Calculated properties

SiH(NMe2)3 adsorbed on bare Co(0001) (coverage 1.19 per nm², reacted: split into SiC6H18N3 (on Co) and H (on Co), 1 Si-H bond opened) was studied in vdW-DF2 (remark: the same calculation in r2SCAN+rVV10 missed its lab check; other products may be lower), where its E_ads for reactive adsorption from the gas phase (negative if exothermic) equals -0.70 eV.
The etch step (*O)3Si(OH) + HCl(g) → (*O)3SiCl + H2O(g) (HCl replacing OH) on α-quartz SiO2(10-10) with 7.6 vicinal silanols per nm² (1.31 nm² cell) was studied in HSE06-D3(BJ)//r²SCAN+rVV10, where its E_LUMO − E_vac of the slab (after the step, any gaseous product desorbed) equals -1.87 eV.
a cluster of 4 Zn atoms on a WSe2 monolayer (no reaction with the surface) was studied in r²SCAN+rVV10 (remark: this method missed its lab check), where its energy of the heaped or upright form less the flat-lying form equals -0.21 eV.
a Ni monomer on Ru(0001) was studied in PBEsol (remark: the same calculation in r2SCAN+rVV10 missed its lab check on metal adatoms), where its adatom binding energy relative to the free atom (negative = bound) equals -4.734 eV.
Within ωB97M-V//ωB97X-D3(BJ), the gas-phase dissociation CH2CHO⁺ (rearranged) → CHCHO + H⁺ (parent molecule: vinoxy radical) (remark: not checked against measurements; a species has a lower, rearranged form) is found to have a reaction energy for dissociation at 0 K of 9.11 eV.
Within ωB97M-V//ωB97X-D3(BJ), the gas-phase dissociation C2F5CH=CH2⁺ → CH2CHCF2⁺ + CF3 (parent molecule: 3,3,4,4,4-pentafluoro-1-butene) (remark: not checked against measurements) is found to have a reaction energy for dissociation at 0 K of 0.43 eV.
Within r²SCAN ΔSCF, a Hf atom (bonded to 5 O at 2.09 to 2.15 Å and 2 Ru at 2.86 to 3.27 Å; 2.0 Å from the defect's centre; 2.6 Å into the amorphous HfO2 from the electrode's outer plane) at an O vacancy (2.2 Å into the amorphous HfO2 from the electrode's outer plane) in a stack of Ru(0001)/amorphous HfO2/Ru(0001) stack (remark: atoms' shifts narrowly missed their lab check; one small model of the interface; the stack has a lower, rebuilt form; includes a wider rearrangement of the stack; a final state screened by an electron from the metal, up to 1 eV under the poorly screened one; the frozen core made Hf's shifts 21% too large in test molecules) is found to have a Hf 4f core-level shift relative to the same atom in the defect-free structure of 0.01 eV.
The nearest metal to an H on metal at an O vacancy holding one H (charge +1) in a-In–Ga–Zn–O with cation ratio In:Ga:Zn = 5:1:6 was studied in HSE06 on r²SCAN geometries (remark: such values missed their lab check, which had only other elements; a learned potential made the glass), where its 4-site mean of the magnitude of C_Q = eQV_zz/h for In-115 where the atom in question is In equals 320 MHz, its smallest absolute ¹¹⁵In quadrupole coupling constant C_Q among 4 sites where the atom is In equals 209 MHz, its ¹¹⁵In C_Q magnitude (max. of 4 In sites) equals 454 MHz and its 1σ width of the distribution of indium-115 quadrupolar coupling (C_Q) magnitudes over 4 In sites equals 118 MHz.
Within HSE06 on r²SCAN geometries, an In atom (bonded to 5 O and 1 H; to 6 O without the defect; 1.92 Å from the defect) at an O vacancy holding two H (charge 0; as two H on metals; the missing O was bonded to 2 In and 1 Zn; nearest metals In at 2.0 Å, Zn at 2.1 Å, In at 2.1 Å, Zn at 3.6 Å and Zn at 3.6 Å) in low-density amorphous InGaZnO4 (5.53 g/cm³) (remark: such values missed their lab check, which had only other elements; a learned potential made the glass) is found to have a C_Q(¹¹⁵In) of -130 MHz.
Within r²SCAN+rVV10, a surface Ni atom (bonded to H, 6 Al and 4 Ni, and to 2 B of the adsorbate; level with the adsorbate-free surface's top heavy atom) beside reacted B2H6 (split into B2H5 (on Al and Ni) and H (on Ni)) on bare NiAl(110) (coverage 1.08 per nm²) (remark: other products may be lower) is found to have a d_max(Ni–B) to the adsorbate of 2.11 Å.
Ca5Si3 (space group I4/mcm) (DFT-r2SCAN optimised crystal structure) was studied in r²SCAN (remark: the structure isn't fully relaxed), where its G/A (ballistic) across (001) equals 0.0484 ×10¹⁵ S/m², its G/A (ballistic) across (100) equals 0.0497 ×10¹⁵ S/m², its G/A (ballistic) across (110) equals 0.0506 ×10¹⁵ S/m², its G/A (ballistic) across (101) equals 0.0504 ×10¹⁵ S/m² and its G/A (ballistic) across (111) equals 0.0508 ×10¹⁵ S/m².
Within r²SCAN, an O atom (neighbours In at 2.14 Å (which has 5 O), In at 2.22 Å (5 O), In at 2.32 Å (4 O), In at 2.33 Å (6 O); 2.74 Å from the defect) at an O vacancy (charge +1; the missing O was bonded to 1 In and 3 Zn; nearest metals In at 2.1 Å, Zn at 2.2 Å, Zn at 2.5 Å, Zn at 2.7 Å and Zn at 3.3 Å) in a-In–Ga–Zn–O with cation ratio In:Ga:Zn = 3:1:1 (remark: a learned potential made the glass; it may ionize in a larger cell; this form is never the stable one in HSE06) is found to have a local s spin magnetization inside the PAW sphere of 0.012 electrons and a p-electron spin moment of the atom within its PAW sphere of 0.038 electrons.
wurtzite AlN co-doped with Sr (8.33% of cation sites) and Hf (8.33% of cation sites) (zero stress, single Al40Sr4Hf4N48 SQS, monodomain state) was studied in PBEsol (remark: the same calculation in r2SCAN+rVV10 missed its lab check), where its d33 equals 8.9 pm/V, its d31 equals -3.7 pm/V, its d15 equals -4.5 pm/V and its thin-film piezoelectric coefficient d33,f along c, substrate-clamped equals 5.83 pm/V.
gaseous SiH(OEt) (name: ethoxohydridosilicon) was studied in ωB97M-V//ωB97X-D3(BJ), where its contribution of silicon 3p atomic orbitals to the molecular orbital that loses an electron on vertical ionization equals 48 %, its contribution of silicon 3s atomic orbitals to the molecular orbital that loses an electron on vertical ionization equals 25 %, its contribution of hydrogen 1s atomic orbitals to the molecular orbital that loses an electron on vertical ionization equals 19 % and its root-mean-square radius of the orbital emptied on vertical ionisation equals 1.6 Å.
The reaction [C2H3O2]* + MoOF4 → F* + [C2H3O2]MoOF3* at a full inhibitor layer of acetic acid (bound by AcOH + OH* → C2H3O2* + H2O; 5.4 per nm²), less one molecule per cell, on amorphous Al2O3 with 7.2 OH per nm² (1.11 nm² cell) was studied in optB88-vdW//r²SCAN+rVV10 (remark: not checked against measurements; an unconfirmed saddle; one patch of a glass that a learned potential made; the reference layer relaxed to a lower form; the slab has a lower form), where its ETS relative to the separated reactants equals -0.32 eV and its transition-state energy relative to the adsorbed state equals 0.72 eV.
cubic rocksalt (B1) AlN with 8.33% gadolinium substitution on the cation sublattice (0 GPa, Al44Gd4N48 quasirandom supercell, single configuration) was studied in r²SCAN (remark: the same calculation in r2SCAN+rVV10 missed its lab check), where its total energy difference with respect to the wurtzite phase equals 421.0 meV per formula unit.